crystal	symmetry	case	method	remark	VBM depth below vacuum [eV]	lab value
ordered Mg<sub>0.2</sub>Cd<sub>0.2</sub>Zn<sub>0.6</sub>Se (100) surface	No. 44	4.1 Å film	BLYP	-	5.41	-
zinc-blende MgSe	F-43m	(110) surface, 8.4 Å film	rSCAN	-	6.58	-
monoclinic KO<sub>3</sub>Cl (010) surface	No. 11	5.6 Å film	DFT (PBEsol)	-	6.91	-
Ge<sub>2</sub>SiP<sub>3</sub>	No. 8	sheet, 2 layers	r²SCAN+rVV10	-	5.19	-
InTeI	No. 14	sheet, 1 layer	HSE06@PBE	-	6.61	-
BiSb<sub>3</sub>Te<sub>5</sub>Se	-	sheet	HSE06@PBE	doubtful	5.15	-
ordered Cd<sub>0.5</sub>Hg<sub>0.5</sub>Se (110) surface	No. 31	11.4 Å film	HSE06 hybrid DFT	-	6.03	-
lithium gallium selenide (LiGaSe<sub>2</sub>)	No. 160	(11-20)-oriented surface, 12.2 Å film	DFT (PBEsol)	-	5.57	-
ordered Mg<sub>0.25</sub>Zn<sub>0.75</sub>S<sub>0.5</sub>Te<sub>0.5</sub> (11-20) surface	No. 156	10.4 Å film	DFT (PBE)	-	5.29	-
SnGeSi<sub>4</sub> (100) surface	No. 44	4.0 Å film, hydrogen-capped	DFT (PBE)	-	4.79	-
stishovite (SiO2)	P42/mnm	(100) surface, 4.2 Å film	DFT (PBEsol)	-	8.90	SiO2 (amorphous): ionisation energy 9.4 eV
ordered Sn<sub>0.5</sub>Ge<sub>0.5</sub>S<sub>0.5</sub>Se<sub>0.5</sub>	No. 6	sheet, 4 layers	HSE06 hybrid DFT	doubtful	5.29	-